rev-vdW-DF2 predicts that an intralayer N interstitial in free-standing monolayer WSi2N4 (remark: the same atoms are lower as another defect; such values missed their lab check) has a (+1/0) defect level above the top of the valence band of -0.13 eV, a (+1/0) defect level below the bottom of the conduction band of 2.21 eV, a Fermi-level position of the +1/0 charge-state transition, with the vacuum level as zero of -5.48 eV, a (0/-1) defect level above the top of the valence band of 0.70 eV, a (0/-1) defect level below the bottom of the conduction band of 1.38 eV and a Fermi-level position of the 0/-1 charge-state transition, with the vacuum level as zero of -4.65 eV.
HSE06 gives In on Mo's site in 2H-MoTe2 [P63/mmc] (remark: not checked against measurements) a (0/-1) defect level above the top of the valence band of 0.49 eV and a (0/-1) defect level below the bottom of the conduction band of 0.72 eV.
DD-RSH-CAM gives a ruthenium interstitial (Ru_{i}) in PZT 50/50 (Pb2ZrTiO6) [R3m] (remark: a lower state may be missing; less sure for a partly filled d or f shell; this method missed its lab check) a (+2/+1) defect level above the top of the valence band of 2.56 eV, a (+2/+1) defect level below the bottom of the conduction band of 1.82 eV, a (+1/0) defect level above the top of the valence band of 3.19 eV and a (+1/0) defect level below the bottom of the conduction band of 1.20 eV.
DD-RSH-CAM gives interstitial Ti in zinc-blende GaP [F-43m] (remark: a lower state may be missing; less sure for a partly filled d or f shell; a charge may not be stable; this method missed its lab check) a (+3/+2) defect level above the top of the valence band of 0.06 eV and a (+3/+2) defect level below the bottom of the conduction band of 2.25 eV.
HSE06 predicts that substitutional tellurium on the oxygen site (Te_{O}) in monoclinic zirconium oxide [P21/c] (3-coordinate O site, mean O–Zr bond length 2.09 Å, spin-only moments 1 μB (charge +3) and 0 μB (charge +2), charge +3 in a higher-lying local minimum) (remark: it has rearranged away from the named sites; one charge is never the lowest (negative U)) has a (+3/+2) defect level above the top of the valence band of 1.97 eV and a (+3/+2) defect level below the bottom of the conduction band of 3.32 eV.
r2SCAN+rVV10 with HSE06 band edges predicts that Ta on Sn's site in alpha-SnO [P4/nmm] (remark: an unsure finite-size correction; spin-orbit coupling matters here, and is left out; less sure for a partly filled d or f shell; a charge may not be stable; this method missed its lab check) has a (+2/+1) defect level above the top of the valence band of 0.16 eV and a (+2/+1) defect level below the bottom of the conduction band of 0.11 eV.
r2SCAN+rVV10 with HSE06 band edges gives substitutional tungsten on the aluminum site (W_{Al}) in aluminum antimonide (AlSb) [F-43m] (remark: spin-orbit coupling matters here, and is left out; less sure for a partly filled d or f shell) a (+1/0) defect level above the top of the valence band of 0.95 eV, a (+1/0) defect level below the bottom of the conduction band of 0.81 eV, a (0/-1) defect level above the top of the valence band of 1.39 eV and a (0/-1) defect level below the bottom of the conduction band of 0.37 eV.
r2SCAN with HSE06 band edges gives a nickel interstitial (Ni_{i}) in wurtzite aluminum nitride (remark: a lower state may be missing; less sure for a partly filled d or f shell; an unsure finite-size correction; the host's gap may be too narrow) a (+2/+1) defect level above the top of the valence band of 2.02 eV and a (+2/+1) defect level below the bottom of the conduction band of 3.58 eV.
r²SCAN predicts that substitutional silver on the gallium site (Ag_{Ga}) in IGZO (InGaZnO4) [P2/m] (cation-ordered phase, lowest-total-energy configuration at each defect charge) (remark: not checked against measurements) has a (0/-1) defect level above the top of the valence band of 0.91 eV, a pressure coefficient of the (0/-1) transition level relative to the valence band maximum of 8 meV/GPa and a shift per unit pressure of the (0/-1) trap depth measured from the conduction band edge, EC − ET of 11 meV/GPa.
r2SCAN+rVV10 + SOC predicts that substitutional Y on the Mo site in freestanding 2H-MoS2 monolayer (remark: such values missed their lab check) has a (-1/-2) defect level above the top of the valence band of 1.81 eV, a (-1/-2) defect level below the bottom of the conduction band of -0.08 eV and a Fermi-level position of the -1/-2 charge-state transition, with the vacuum level as zero of -4.31 eV.
DD-r2SCAN gives substitutional lithium on the gallium site (Li_{Ga}) in β-gallia [C2/m] (4-coordinate Ga site, mean Ga–O bond length 1.84 Å, spin-only moments 3 μB (charge +1) and 2 μB (charge 0), charge 0 in a higher-lying local minimum) (remark: the spin is unsure) a (+1/0) defect level above the top of the valence band of 1.93 eV and a (+1/0) defect level below the bottom of the conduction band of 3.61 eV.
HSE06 predicts that As on Si's site next to interstitial H in α-quartz SiO2 [P3221] (in its lowest form at each charge) (remark: the pair may not be bound; not checked against measurements) has a (0/-2) defect level above the top of the valence band of 6.92 eV, a pressure coefficient of the (0/-2) transition level relative to the valence band maximum of 22 meV/GPa and a shift per unit pressure of the (0/-2) trap depth measured from the conduction band edge, EC − ET of 83 meV/GPa.
DD-r2SCAN predicts that substitutional tantalum on the silicon site (Ta_{Si}) in β-silicon nitride (most favourable atomic arrangement for each defect charge) (remark: the spin is unsure; not checked against measurements) has a (0/-1) defect level above the top of the valence band of 5.02 eV, a pressure coefficient of the (0/-1) transition level relative to the valence band maximum of 6 meV/GPa and a shift per unit pressure of the (0/-1) trap depth measured from the conduction band edge, EC − ET of 8 meV/GPa.
r²SCAN predicts that interstitial Au in α-Al2O3 [R-3c] (net spin 1 μB at charge 0 and 0 μB at charge -1) (remark: one charge is never the lowest (negative U); this method missed its lab check) has a (0/-1) defect level above the top of the valence band of 4.60 eV and a (0/-1) defect level below the bottom of the conduction band of 2.55 eV.
HSE06 predicts that a tantalum interstitial (Ta_{i}) in m-hafnium dioxide (net spin moment: 0 μB for charge +3, 1 μB for charge +2) (remark: the spin is unsure) has a (+3/+2) defect level above the top of the valence band of 3.38 eV and a (+3/+2) defect level below the bottom of the conduction band of 2.34 eV.
HSE06 gives Te_S point defect in suspended monolayer GaS (remark: the defect holds the carrier little better than the perfect sheet does; such values missed their lab check) a (+1/0) defect level above the top of the valence band of -0.26 eV, a (+1/0) defect level below the bottom of the conduction band of 3.49 eV, a Fermi-level position of the +1/0 charge-state transition, with the vacuum level as zero of -7.03 eV, a (0/-2) defect level above the top of the valence band of 3.87 eV, a (0/-2) defect level below the bottom of the conduction band of -0.63 eV and a Fermi-level position of the 0/-2 charge-state transition, with the vacuum level as zero of -2.90 eV.
DD-RSH-CAM predicts that substitutional ruthenium on the titanium site (Ru_{Ti}) in cubic strontium titanium oxide (remark: less sure for a partly filled d or f shell) has a (+1/0) defect level above the top of the valence band of 2.35 eV, a (+1/0) defect level below the bottom of the conduction band of 1.92 eV, a (0/-1) defect level above the top of the valence band of 2.78 eV, a (0/-1) defect level below the bottom of the conduction band of 1.49 eV, a (-1/-2) defect level above the top of the valence band of 3.20 eV and a (-1/-2) defect level below the bottom of the conduction band of 1.07 eV.
r2SCAN with HSE06 band edges predicts that interstitial B in wurtzite BeO [P63mc] (remark: a lower state may be missing; the host's gap may be too narrow) has a (+1/0) defect level above the top of the valence band of 5.47 eV, a (+1/0) defect level below the bottom of the conduction band of 4.09 eV, a (0/-1) defect level above the top of the valence band of 6.85 eV and a (0/-1) defect level below the bottom of the conduction band of 2.71 eV.
r2SCAN+rVV10 + SOC gives a single K atom adsorbed on suspended single-layer black phosphorus (remark: depends on the cell's size; a carrier spreads over the cell; such values missed their lab check) a (+1/0) defect level above the top of the valence band of 0.59 eV, a (+1/0) defect level below the bottom of the conduction band of 0.45 eV and a Fermi-level position of the +1/0 charge-state transition, with the vacuum level as zero of -4.61 eV.
r²SCAN gives the iron–hydrogen complex (Fe_{i}–H_{i}) in diamond cubic silicon (spin magnetic moments of 2 and 3 μB in charge states +1 and 0, respectively, metastable in charge state +1) (remark: the spin is unsure; this method missed its lab check) a (+1/0) defect level above the top of the valence band of 0.06 eV and a (+1/0) defect level below the bottom of the conduction band of 0.72 eV.
G0W0@r2SCAN + r2SCAN relaxation energies gives substitutional phosphorus on the oxygen site (P_{O}) in ordered Hf0.5Zr0.5O2 [P-1] (ordered alloy, 2i site coordinated by 1 Hf, 2 Zr and 1 O, mean distance 2.20 Å) (remark: an unsure finite-size correction; the host's gap may be too narrow; not converged with the cell's size; not checked against measurements) a (+5/+3) defect level above the top of the valence band of 2.58 eV.
r2SCAN with HSE06 band edges + a hydrogenic model with r2SCAN's band mass gives substitutional hydrogen on the nitrogen site (H_{N}) in tantalum(V) nitride (Ta3N5) [Cmcm] (occupying 8f with 3 Ta neighbours at an average 2.01 Å) a (+2/+1) defect level above the top of the valence band of 2.26 eV, a (+2/+1) defect level below the bottom of the conduction band of 0.01 eV, a (+1/0) defect level above the top of the valence band of 2.27 eV and a (+1/0) defect level below the bottom of the conduction band of 0.00 eV.
r2SCAN+rVV10 + SOC predicts that Cu adatom on a freestanding 2H-WSe2 monolayer (remark: such values missed their lab check) has a (+1/0) defect level above the top of the valence band of 0.66 eV, a (+1/0) defect level below the bottom of the conduction band of 0.76 eV, a Fermi-level position of the +1/0 charge-state transition, with the vacuum level as zero of -4.43 eV, a (0/-1) defect level above the top of the valence band of 1.66 eV, a (0/-1) defect level below the bottom of the conduction band of -0.25 eV and a Fermi-level position of the 0/-1 charge-state transition, with the vacuum level as zero of -3.43 eV.
r²SCAN gives substitutional rhodium on the silicon site (Rh_{Si}) in zinc-blende Si0.5Ge0.5 [F-43m] (ordered alloy, lowest-energy configuration for each charge state) (remark: the same atoms are lower as another defect; not checked against measurements) a (+1/0) defect level above the top of the valence band of 0.39 eV, a pressure coefficient of the (+1/0) transition level relative to the valence band maximum of -1 meV/GPa and a shift per unit pressure of the (+1/0) trap depth measured from the conduction band edge, EC − ET of -16 meV/GPa.